Simulation summary

## SiOCH model surface of methylated a-SiO2 (2.8 Si-CH3/nm², 1.4 OH/nm²), reaction aniline → NHPh* + H* (by N-H scission, opening one of the surface's Si-O bonds), cell footprint 1.45 nm²
r²SCAN+rVV10 results
remark: this method missed its lab check on barriers; one patch of a glass that a learned potential made; the slab may have a lower form
activation barrier (from the adsorbed state): 1.51 eV
transition-state energy (relative to the separated reactants): 0.58 eV

## Si(111):H (1 H per top Si), etch step (*Si)SiHCl2 + HF(g) → *SiH + SiHCl2F(g) (HF breaking the last Si-Si back bond), computational cell spanning 1.15 nm² in the surface plane
HSE06-D3(BJ)//r²SCAN+rVV10 results
remark: r2SCAN+rVV10 missed its lab check on barriers
activation barrier (from the adsorbed state): 1.66 eV
transition-state energy (relative to the separated reactants): 1.47 eV
reverse barrier (from the adsorbed products): 2.53 eV